Computed values

Ti4O3N (space group Pm-3m); r2SCAN; calculated band gap: 0.00 eV
MgSb$_{2}$Te$_{4}$ (space group No. 166); HSE06; calculated band gap: 0.77 eV
Gd$_{3}$CuO$_{6}$ (space group No. 2); r2SCAN; calculated band gap: 0.98 eV
VMo$_{2}$O$_{6}$ (space group No. 136); r2SCAN+U; calculated band gap: 0.00 eV